When antimony substituting for cadmium (SbCd) in hexagonal LiCdBO₃ (lithium cadmium borate) (P6̄, no. 174) (1/6 substitution) is calculated with r²SCAN (remark: doubtful: a label or description may not fit the structure that was computed), the ⟨dNN⟩ (dopant site, 5-fold coordination) is 2.436 Å.
When a neutral Ti vacancy in TiNb2Al2 (P4/mbm) (30-atom cell, from the pure elements) is calculated with r²SCAN, the formation energy E_f is 4.0 eV.